First-principles data

WPt4 [C2/m], point defect Ni_Pt, sublattice concentration 1/24 / hybrid DFT (HSE06) (remark: doubtful: it includes the strain energy of another functional's geometry) / ΔE_sub: 0.3 eV